Formula; System; Method; Remark; Shift in the O K-edge absorption threshold with respect to the same atom without the defect [eV]; ΔE_centroid (O K-edge XAS, relative to the same atom without the defect) [eV]
amorphous InGaZnO4 with a low mass density of 5.24 g cm⁻³; "O atom (neighbours Zn at 1.96 Å (which has 4 O), Zn at 1.98 Å (4 O), In at 2.19 Å (6 O), In at 2.22 Å (4 O); 2.51 Å from the defect) at an O vacancy (charge 0; the missing O was bonded to 2 In and 1 Zn; nearest metals In at 1.6 Å, In at 1.7 Å, Zn at 2.2 Å, Ga at 3.2 Å and Zn at 3.3 Å)"; r2SCAN with half a core hole; "such values missed their lab check; a learned potential made the glass"; -0.45; -0.26